First-principles data

Compound & Symmetry & Method & Remark & Unit-cell parameter c [angstrom] \\
\hline
rhombohedral calcium hafnate & R3c & DFT-HSE06 & doubtful: two programs disagree under PBEsol & 14.26 \\
tetragonal gold(III) phosphate & I$\bar{4}$ & DFT-r2SCAN & doubtful: two programs disagree under PBEsol & 4.265 \\